Computed values

Within HISS, interstitial O near the interface of amorphous SiO2 on amorphous InGaZnO4 (3.0 Å into the amorphous InGaZnO4 from interface 2, bonded to 1 In + 1 O at charge +1, bonded to 3 In at charge -2, Fermi level at the VBM of amorphous InGaZnO4, against O2 molecules) (remark: one site in one model; not checked against measurements) is found to have a formation energy (charge -1) of 4.16 eV.
Al(C2H5)F on Al-terminated gamma-TiAl(110) was studied in rev-vdW-DF2 (remark: this method missed its lab check), where its formation energy (against Al(s), CH4(g), HF(g) and H2(g)) equals -1.34 eV.
CHCHCHCH adsorbed on N/Ti-terminated TiN(100) was studied in RPBE//rev-vdW-DF2 (remark: the same calculation in rev-vdW-DF2 missed its lab check), where its formation energy (against CH4(g) and H2(g)) equals 6.64 eV.
Al(Me-amd)(CH3) adsorbed on Co(0001) (Me-amd: N,N'-dimethylacetamidinate) was studied in rev-vdW-DF2 (remark: this method missed its lab check), where its formation energy (against Al(s), CH4(g), NH3(g) and H2(g)) equals 2.32 eV.
AlFI adsorbed on Al/Rh-terminated RhAl(110) was studied in optB88-vdW//rev-vdW-DF2 (remark: the same calculation in rev-vdW-DF2 missed its lab check; a pose with a barely broken bond is lower; some starts fell apart, so it may be short-lived), where its formation energy (against Al(s), HF(g), HI(g) and H2(g)) equals -4.39 eV.
a Ge vacancy near the heterointerface of Si0.75Ge0.25 coherently grown on Si(001) (3.4 Å into the Si0.75Ge0.25 from interface 1, at a site bonded to 2 Ge + 2 Si, Fermi level at the VBM of Si0.75Ge0.25, against Ge) was studied in HISS (remark: one site in one model; includes a wider rearrangement of the stack; not checked against measurements), where its formation energy (charge 0) equals 4.06 eV, its formation energy (charge -1) equals 4.72 eV and its formation energy (charge -2) equals 5.67 eV.
Within optB88-vdW//rev-vdW-DF2, CH3CH2CH2C adsorbed on Si-terminated CoSi2(111) (remark: the same calculation in rev-vdW-DF2 missed its lab check) is found to have a formation energy (against CH4(g) and H2(g)) of 3.47 eV.
Within RPBE//rev-vdW-DF2, NiCp adsorbed on Al/Ni-terminated NiAl(110) precovered with 12.2 Al per nm² (surface cell area 1.64 nm²) (remark: the same calculation in rev-vdW-DF2 missed its lab check on clean surfaces) is found to have a formation energy (against Ni(s), CH4(g) and H2(g)) of 5.66 eV.
Within rev-vdW-DF2, adsorbed RuO(C2H4)F3 on Ru(0001) (remark: this method missed its lab check) is found to have a formation energy (against Ru(s), CH4(g), HF(g), H2O(g) and H2(g)) of 1.42 eV.
Within HISS, interstitial Cl in a non-crystalline In-Ga-Zn mixed oxide (In:Ga:Zn = 5:1:3 by moles of metal) (at a site where it rests at charge -1 as a chloride ion, with Cl bonded to Zn at 2.25 Å, In at 2.64 Å, Zn at 2.66 Å, Fermi level at the conduction band minimum, against ½Cl2) (remark: a learned potential made the glass; not checked against measurements; one site in one model) is found to have a formation energy (charge -1) of -0.38 eV.
SiFI2 adspecies on the Si termination of tetragonal MoSi2(112) was studied in optB88-vdW//rev-vdW-DF2 (remark: the same calculation in rev-vdW-DF2 missed its lab check), where its formation energy (against HF(g), SiH4(g), HI(g) and H2(g)) equals -3.97 eV.
MoHCp2 adsorbed on Si-terminated Mo3Si(110) was studied in RPBE//rev-vdW-DF2 (remark: the same calculation in rev-vdW-DF2 missed its lab check), where its formation energy (against Mo(s), CH4(g) and H2(g)) equals 13.23 eV.